Calculated properties

baddeleyite-type hafnium dioxide, Zr<sub>Hf</sub>-Ba<sub>Hf</sub> complex, charge -1, spin 1/2, about C1 symmetry, nucleus: Hf with 7 O at 2.04 to 2.21 Å, 2.16 Å from the atom with the most spin by DD-PBE0 on HSE06 geometries (remark: this charge is never the stable one; the isotropic part lacks core polarization) -> ¹⁷⁷Hf isotropic hyperfine parameter a<sub>iso</sub> -9.24 MHz, dipolar ¹⁷⁷Hf hyperfine coupling constant T (A∥ = a<sub>iso</sub> + 2T) -0.48 MHz